* H/Si(001)-(2×1), reaction H* + H* → H2(g) (recombinative desorption) at facing atoms of two dimer rows (Si-H and Si-H), cell cross-section 2.36 nm² parallel to the surface: r²SCAN+rVV10 TS distance between the two H atoms that become bonded 0.92 Å, transition-state interatomic distance of the Si–H bond broken in the reaction, smaller of two values 2.07 Å, R(Si-H) in the transition-state geometry, longer of the two bonds broken 2.07 Å, lower bound on the TS imaginary frequency 661 cm⁻¹